(112)-oriented La₅Ge₃N surface (I4/mcm); r2SCAN+rVV10; electron work function 2.19 eV
(001)-oriented MgPdIn₃ surface (P2₁/c); r2SCAN+rVV10; electron work function 4.08 eV
(111)-oriented Zr₂Cu surface (C2/m); r²SCAN; electron work function 3.87 eV
Pd6Ag3Ge (P21/m), (113) surface; r²SCAN; electron work function 4.76 eV
(100)-oriented AuBi₂ surface (Pa-3); r²SCAN; electron work function 4.00 eV
Hf3Os3GeAs2 (P-62m), (20-21) surface; r²SCAN; electron work function 4.29 eV
FeRh6In3 (P21/m), (201) surface; r²SCAN; electron work function 4.32 eV
(10-10)-oriented V₂AlN surface (P6₃/mmc); r2SCAN+rVV10; electron work function 4.05 eV